Calculated properties

At the r2SCAN level, Ag3VS4 (P-43m, cubic) shows a powder SHG coefficient of 1.91 pm/V, a maximum SHG coefficient d for parallel pump and harmonic polarizations of 2.61 pm/V, a refr. index of 2.34 and a nonlinear optical Miller delta δM of 0.021 pm/V.